Co (space group Fm-3m), solute Si on the (111) surface, unreconstructed, with the B step (close-packed, with a triangular microfacet), on the vicinal (332) surface with terraces 11.3 Å wide, one Si per 7.3 Å of step, with Si as an adatom on the terrace, in an fcc hollow | PBEsol | magnetic moment of Si: 0.1 μB